Simulation summary

We ran RPBE//rev-vdW-DF2 on Cl loss from MoOCl4* to give MoOCl3* and Cl* on the Si-terminated (110) facet of Mo3Si already carrying 14.8 O adatoms per nm² (1.35 nm² surface supercell) (remark: the surface itself rearranges; an adsorbed state may be short-lived; only a state on top of the layer, and a chemisorbed one may have been missed; it may split as it lands; the layer has a lower arrangement that the search missed; the layer rearranges into a higher form than its reference, and a lower one may exist; the reactant is unbound in this method, so this means little) and found that its energy barrier for the surface reaction from the adsorbed initial state is 1.63 eV. When amorphous indium gallium zinc oxide (In:Ga:Zn = 2:2:1 in atomic ratio) with interstitial hydrogen (168-atom model no. 6) is calculated with DD-PBE0 + transition-state theory with r2SCAN prefactors (remark: a learned potential made the glass; the activation energy is too high, to judge by measurements; corrected for the glass's own relaxation), the log10 D (cm²/s) at 100 °C, q = +1 is -16.6, the log10 D (cm²/s) at 200 °C, q = +1 is -13.4, the log10 D (cm²/s) at 300 °C, q = +1 is -11.4 and the log10 D (cm²/s) at 400 °C, q = +1 is -10.0. We ran rev-vdW-DF2 on an ordered monolayer of the amine C10H6F17N (R-NH2 → RNH2*, R = 1H,1H,2H,2H-perfluorodecyl) on clean cobalt (0001) surface (1-molecule cell, 2.72 molecules/nm²) (remark: not checked against measurements; uncertain by about 0.2 μB) and found that its change in slab spin moment due to the molecular overlayer (ferromagnetic state) is -0.3 μB per molecule. When an In atom (bonded to 5 O; to 6 O without the defect; 2.55 Å from the defect) at an O vacancy holding two H (charge 0; as two H on metals; the missing O was bonded to 2 In and 2 Ga; nearest metals Ga at 1.8 Å, In at 2.3 Å, Ga at 2.5 Å, In at 2.6 Å and Ga at 3.5 Å) in amorphous In-Ga oxide (In:Ga = 3:1) is calculated with LAK on r2SCAN geometries (remark: such values missed their lab check, which had only other elements; a learned potential made the glass; the sign means little, as η is near 1), the ¹¹⁵In NMR quadrupolar coupling parameter C_Q is -217 MHz. We ran PBEsol on HSE06 geometries on an O vacancy with added 2 Cl (charge +2; 1.2 Å into the amorphous InGaZnO4 from the interface; nearest its centre are Cl at 1.0 Å, Cl at 2.0 Å and O at 2.0 Å) in a stack of all-amorphous Al2O3-on-InGaZnO4 stack (remark: atoms' shifts narrowly missed their lab check; one small model of the interface; includes a wider rearrangement of the stack) and found that its change in initial-state O 1s binding energy caused by the defect at one atom 2.0 Å from its centre is 2.97 eV, its change in initial-state Al 2p binding energy caused by the defect at one atom 2.1 Å from its centre is 1.26 eV, its change in initial-state O 1s binding energy caused by the defect at one atom 2.5 Å from its centre is 0.58 eV, its change in initial-state Ga 2p binding energy caused by the defect at one atom 2.7 Å from its centre is 0.39 eV, its change in initial-state O 1s binding energy caused by the defect at one atom 2.9 Å from its centre is 0.57 eV and its change in initial-state Zn 2p binding energy caused by the defect at one atom 3.1 Å from its centre is 0.83 eV. We ran r2SCAN + Kubo-Greenwood on PBEsol geometries on anti-site disordering in molybdenum disilicide (I4/mmm) (S = 0.50 on a scale from 0 (random) to 1 (ordered), ferromagnetic start, no lattice vibrations, directional average) (remark: not checked against measurements; the true value may be far higher, owing to localization; the host has few or slow carriers, so it may be off severalfold; run without spin, though such a defect may be magnetic; the lattice partly rebuilt itself on relaxing; a cell changed shape, which a film might not allow; this functional tends to overestimate metals' moments; relaxed without spin) and found that its spin-up residual resistivity (spin parallel to the initial moments) is 620 μΩ-cm and its residual resistivity ρ_↓ of the spin channel antiparallel to the initial magnetic moments is 620 μΩ-cm. We ran rev-vdW-DF2 on dissociation of adsorbed CH2CHCH2 into CH2CHCH* and H* on Al-terminated NiAl(100) and found that its TS C···H distance (bond cleavage) is 1.57 Å, its magnitude of the imaginary vibrational wavenumber at the saddle point, slab kept rigid is 1037 1/cm, its total net Bader charge of the adsorbed species in the TS geometry is -1.71 e and its zero-point energy correction to the forward activation energy is -0.19 eV. We ran LAK on r2SCAN geometries on an In atom (bonded to 5 O; 2.75 Å from the defect) at interstitial H (charge +1; as a hydroxyl; nearest metals Zn at 2.4 Å, Zn at 2.5 Å, Zn at 2.6 Å, In at 2.7 Å and Zn at 3.0 Å) in amorphous ternary oxide containing indium and zinc in a mole ratio of 1 to 2 (remark: such values missed their lab check, which had only other elements; a learned potential made the glass) and found that its ¹¹⁵In NMR quadrupolar coupling parameter C_Q is 178 MHz. We ran r2SCAN+rVV10 on an individual Pd adatom at the Ir(111) B-step with triangular microfacets (remark: this method missed its lab check on barriers) and found that its edge-diffusion activation barrier at the lower step edge (hop mechanism) is 0.652 eV. When ε-TaN(10-11), N-terminated, with one N at 4.8 Å depth replaced by Ga is calculated with r2SCAN+rVV10 on rescaled rev-vdW-DF2 geometries (remark: the same calculation in rev-vdW-DF2 missed its lab check on pure metals), the ΔE_sub, N replaced by Ga, references gaseous GaH3 − 3/2 H2 (for Ga) and gaseous NH3 − 3/2 H2 (for N) is 5.82 eV. We ran rev-vdW-DF2 on a parallel bilayer of CdI2-type CaBr2 in AbC CaB stacking (sites lettered from the bottom, anions in capitals) (remark: not checked against measurements; sensitive to the choice of valence shells) and found that its bilayer energy minus that of the AbC AbC stacking sequence is 60.17 meV per unit cell and its van der Waals gap (distance between facing atomic planes) is 3.848 Å. When Cr on Zr's site in monoclinic ZrO2 (P21/c) (charge 0, spin 1, about C1 symmetry, nucleus: Zr with 7 O at 2.06 to 2.28 Å, 3.27 Å from the atom with the most spin) is calculated with HSE (remark: hardly checked against measurements for such a metal; the isotropic part lacks core polarization), the b(⁹¹Zr) (axial hf coupling, A∥ = a + 2b) is -0.55 MHz. We ran r2SCAN+rVV10 on the etch step (*Ge)SiI3 + I(g) → *Ge• + SiI4(g) (I• breaking the last Si-Ge back bond, from the Si side) on Ge(111) with one H bonded to every outermost Ge atom (surface unit cell of 1.25 nm²) (remark: not checked against measurements; its electronic state is in doubt) and found that its E_des of the gaseous product is 0.41 eV. We ran r²SCAN on an O atom (bonded to 2 In and 1 Ga; 2.43 Å from the defect) at an O vacancy holding two H (charge 0; as two H on metals; the missing O was bonded to 2 In and 2 Ga; nearest metals Ga at 1.6 Å, Ga at 1.9 Å, In at 2.9 Å, In at 3.4 Å and In at 3.5 Å) in a-InGaZnO (In:Ga:Zn = 3:2:1) (remark: not checked against measurements; a learned potential made the glass; includes a lasting rearrangement of the glass; with the core hole its sign may differ) and found that its O 1s binding energy shift in the initial-state approximation, relative to the O mean in the pristine film is 0.17 eV and its initial-state contribution to the O 1s binding energy shift, referenced to the same atom with no defect present is 0.70 eV. We ran r²SCAN on a pair made of substitutional F on the N site and substitutional Sc on the Ga site in wurtzite gallium nitride (charge +2, Cs symmetry, atom: the defect's F, with 1 Sc and 3 Ga as neighbours) and found that its largest principal self-force constant with all other atoms frozen is 9.37 eV/Å², its on-site force constant along the intermediate principal axis (all other atoms fixed) is 3.78 eV/Å² and its lowest eigenvalue of the single-atom Hessian (all other atoms frozen) is 3.35 eV/Å². We ran r2SCAN+rVV10 on the reaction Al-O + H2 → Al-H + H-O of one molecule with one Al-O bond in non-crystalline LaAlO3 (for one 1.76 Å Al–O bond chosen for a low-energy transition state, attacked Al bonded to 4 O, leaving O bonded to 1 Al and 3 La at 84°, 123° and 131° to that bond) (remark: not checked against measurements; a learned potential made the glass; other bonds change too; the search is unsure in glasses with a metal) and found that its reactant complex energy with respect to the isolated molecule and the empty glass is 0.16 eV.